Computed values

Calculations on a C atom (in C2H6NSi; bonded to 2 H, N and Si) of the adsorbed product of the step O-SiH(NMe2)2* → O-SiH(NMeCH2)* + HNMe2 (earlier: SiH(NMe2)3 binds at O-H and loses NMe2 as HNMe2) on am-SiO2 with a surface OH concentration of 4.1 per nm² (adsorbed at an areal density of 0.69/nm²) with PBEsol ΔSCF on r2SCAN+rVV10 geometries (remark: not checked against measurements; one small patch, and a learned potential made the glass; the surface is metastable, as it has a lower form; the product may have lower forms) yield a core-level C 1s binding-energy shift (relative to C bonded to 3 H and N in gaseous SiH(NMe2)3) of -0.23 eV.
Calculations on a C atom (in C2H5Zn; bonded to 3 H and C) of the adsorbed product of the step O-H* + ZnEt2 → O-ZnEt* + C2H6 on hydroxyl-covered m-HfO2(-111) with terminal OH at 2.3/nm², bridging OH at 2.3/nm² and H2O at 2.3/nm² (adsorbed at an areal density of 0.76/nm²) with HSE06 ΔSCF on r2SCAN+rVV10 geometries (remark: not checked against measurements; the product may have lower forms) yield a core-level C 1s binding-energy shift (relative to C bonded to 3 H and C in gaseous ZnEt2) of -0.89 eV.